With PBEsol, we obtain for the (100) surface of PtCu3 in P2/m (8.4 Å film) a D(E) averaged from about 0.2 eV below to about 0.2 eV above EF of 0.466 states/eV per atom.
Calculations on the (11-20) surface of CoNiSi4 in R-3m (7.5 Å film) with r2SCAN (remark: doubtful) yield a D(E) averaged from about 0.2 eV below to about 0.2 eV above EF of 0.367 states/eV per atom.
With WC, we obtain for the (101) surface of theta-Al2Cu in I4/mcm (5.7 Å film) a D(E) averaged from about 0.2 eV below to about 0.2 eV above EF of 0.329 states/eV per atom.
With PBE, we obtain for the (110) facet of L10 ZnNi (11.5 Å thin film) a D(E) averaged from about 0.2 eV below to about 0.2 eV above EF of 0.411 states/eV per atom.
With revPBE, we obtain for the (11-20) facet of theta-TaN in P-6m2, no. 187 (5.9 Å thin film) a D(E) averaged from about 0.2 eV below to about 0.2 eV above EF of 0.560 states/eV per atom.
Calculations on ruthenium cobalt silicide (RuCoSi₂) in P2₁, no. 4 with PBEsol yield a D(E) averaged from about 0.2 eV below to about 0.2 eV above EF of 0.562 states/eV per atom, a DOS spin polarization near EF of -13.84 % and a largest single-site spin moment (m_max) of 0.603 Bohr magnetons.
Calculations on a sheet of Fe2SSe in P4mm (3 layers) with LDA (remark: doubtful) yield a D(E) averaged from about 0.2 eV below to about 0.2 eV above EF of 0.622 states/eV per atom.
Calculations on a free-standing 2D crystal of ZrSeTe in P3m1, no. 156 (layer count 3) with PBE+D3(BJ) yield a D(E) averaged from about 0.2 eV below to about 0.2 eV above EF of 0.250 states/eV per atom.